(100)-oriented PdZn<sub>3</sub> surface [#139], 9.2 Å thick
functional: r²SCAN+SOC
DOS near E<sub>F</sub> (about ±0.2 eV): 0.307 states/eV per atom

MgGa<sub>12</sub> [#204], neutral H at an interstitial site, 26-site supercell
functional: HSE06
DOS near E<sub>F</sub> (about ±0.4 eV): 0.327 states/eV per atom

Sn2Ge3SSe4 [Cm], neutral Ge vacancy (site 2 of 3), 30-atom cell, from the pure elements
functional: MACE-MPA-0 (machine-learned potential)
defect formation enthalpy ΔH<sub>f</sub>: -0.09 eV

BSe, C replacing B in a sheet, site fraction 1/32
functional: r2SCAN
remark: doubtful
E<sub>vac</sub> − E<sub>VBM</sub>: 3.49 eV

V4Mo4Cr [I4/mmm], (110) surface, 12.8 Å film
functional: r2SCAN
DOS near E<sub>F</sub> (about ±0.2 eV): 0.728 states/eV per atom

Sc<sub>3</sub>CoAl<sub>5</sub> [#38], neutral Al vacancy (6-fold site), 36-site supercell
functional: r2SCAN
displacement d<sub>max</sub> of the most displaced host atom: 0.607 Å

ScMn<sub>2</sub>Al<sub>5</sub> [#139], neutral Al on the Sc site, relative to the pure elements, supercell of 32 atoms
functional: PBEsol
defect formation enthalpy ΔH<sub>f</sub>: 2.52 eV

(001)-oriented MgHf<sub>2</sub>O<sub>5</sub> surface [#63], 15.5 Å thick
functional: PBEsol
calculated minimum direct energy gap: 3.886 eV

PdZrAs2 [P4/nmm], (100) surface, 13.5 Å film
functional: r2SCAN
surface energy γ: 1.29 J m-2

(110)-oriented MoPt<sub>5</sub>Cu<sub>4</sub> surface [#123], 5.8 Å thick
functional: r2SCAN
work function φ: 5.18 eV

Ga3AlP3As [Pm]
functional: LDA
heat of formation: -0.41 eV per atom

In8N3As5 [Pmm2], P substituting for As (site 1 of 3), 1 in 10
functional: HSE06
calculated energy gap between occupied and unoccupied states: 0.000 eV

Zn<sub>2</sub>TiO<sub>4</sub> [#227], neutral Ti vacancy, 28-site supercell
functional: PBEsol
total spin moment per cell: 4 μB
maximum spin magnetic moment on a single atom: 0.633 μB

Ga<sub>4</sub>Al<sub>2</sub>PSb<sub>2</sub>As<sub>3</sub> [#1]
functional: PBEsol
hole effective mass (harmonic mean over directions): 0.161 m_e
mixing enthalpy with respect to R3 Ga<sub>4</sub>Al<sub>2</sub>PAs<sub>5</sub> and R3 Ga<sub>4</sub>Al<sub>2</sub>PSb<sub>5</sub>: 10.71 meV per atom

KP2BiSe6 [P21], neutral Bi-on-Se antisite (site 5 of 6), 40-atom cell
functional: LDA
total spin moment per cell: 1 μB
maximum spin magnetic moment on a single atom: 0.627 μB

Mn2IrN [P-6m2], Zn substituting for Mn, 1 in 18
functional: r²SCAN+rVV10
remark: doubtful: it includes the strain energy of another functional's geometry
energy of substitution: -2.02 eV

Ag<sub>2</sub>In [#189], Al replacing In (site 1 of 2), site fraction 1/9
functional: HSE06
remark: doubtful: the k-mesh, or the interpolation on it, may be too coarse
DOS near E<sub>F</sub> (about ±0.4 eV): 0.264 states/eV per atom

Nb4GaTe6Se2 [Imm2], neutral Nb-on-Te antisite (site 2 of 3), 26-atom cell
functional: r²SCAN+SOC
DOS near E<sub>F</sub> (about ±0.4 eV): 0.465 states/eV per atom

Hf2SiAsTe2 [P-4m2], sheet, 2 layers
functional: LDA
remark: doubtful
energy of cleavage: 0.24 J m-2

Mg2AuSn [P4/mmm], (110) surface, 13.8 Å film
functional: LDA
DOS near E<sub>F</sub> (about ±0.2 eV): 0.351 states/eV per atom

Ti<sub>3</sub>AgCu<sub>4</sub> [#25]
functional: N12
DOS near E<sub>F</sub> (about ±0.4 eV): 0.887 states/eV per atom

(110)-oriented fluorite NpO<sub>2</sub> surface, 3.8 Å thick
functional: PBEsol
total magnetic moment per atom: 1.00 Bohr magnetons per atom

(010)-oriented Fe<sub>9</sub>Ge surface [#12], 4.0 Å thick
functional: r2SCAN
DOS near E<sub>F</sub> (about ±0.2 eV): 0.803 states/eV per atom
spin polarization near E<sub>F</sub>: -43.01 %
maximum spin magnetic moment on a single atom: 3.065 μB

MgAsSe<sub>3</sub> [#148]
functional: r²SCAN+D3(BJ)
absorption edge at α = 10 μm⁻¹: 2.134 eV
spectral reflectance at 589 nm: 33.41 %
refractive index at 589 nm: 3.694
absorption index k at 589 nm: 0.397
refractive index at 193 nm: 2.511
absorption index k at 193 nm: 1.696